Hg2Mn3O8 (#12) by PBE0 -> calculated E_g 3.4 eV
GeO6Si2 (#21), at 3 GPa by PBE0@PBE -> calculated E_g 7.5 eV
AsGa4PSb2 (#1), +2.25% uniaxial deformation along [100], cell otherwise fixed by DFT (PBE) -> calculated E_g 0.0 eV
KScPBr (R3m) by hybrid DFT (HSE06) -> calculated E_g 3.1 eV
K2CO3 (dipotassium carbonate) (#194), +1.5% strain applied along the [0001] axis by HSE06@PBE -> calculated E_g 5.0 eV
6H-silicon carbide by DFT-LDA -> calculated E_g 2.0 eV; vs experiment: band gap = 3.0 eV (6H, indirect)
ordered In0.5Al0.5Sb (#160) by HSE06@PBE -> calculated E_g 0.8 eV
SnWO5 (Cm) by PBE0@PBE -> calculated E_g 4.8 eV